Task: estimate the r2SCAN on HSE06 geometries result for Sr incorporated on the Ga sublattice (Sr(Ga)) in wurtzite GaN (charge +1, spin 1, about Cs symmetry, nucleus: Ga with 4 N at 1.93 to 1.95 Å, 4.64 Å from the atom with the most spin, mean of 2 alike) (remark: rough, as it's sensitive to the k-mesh; the isotropic part lacks core polarization; in a test radical the isotropic part was over 25% off the all-electron value).
Answer: ⁶⁹Ga isotropic hyperfine coupling -7.04 MHz and Ga-69 dipolar hyperfine constant A_dip (A∥ = A_iso + 2A_dip) 1.73 MHz